* gaseous HfCl2, name: hafnium dichloride: CCSD(T)//ωB97X-D3(BJ) (remark: not checked against measurements; spin-contaminated) vertical ionization energy 8.15 eV, adiabatic ionisation energy 7.61 eV, EA (vertical) 1.24 eV, adiabatic EA 1.35 eV
* gaseous HN3, name: hydrazoic acid: r2SCAN-D4//ωB97X-D3(BJ) (remark: this method's mean absolute error is over its lab check's limit) vertical ionization energy 10.73 eV
* gaseous TiCl3, name: titanium trichloride: r2SCAN-D4//ωB97X-D3(BJ) vertical ionization energy 8.87 eV
* gaseous W(C2H4)(CO)4, name: tetracarbonyl(ethylene)tungsten: ωB97M-V//ωB97X-D3(BJ) (remark: not checked against measurements) vertical ionization energy 7.75 eV, adiabatic ionisation energy 7.54 eV, EA (vertical) 1.03 eV, adiabatic EA 1.60 eV, first VDE of the corresponding monoanion 2.22 eV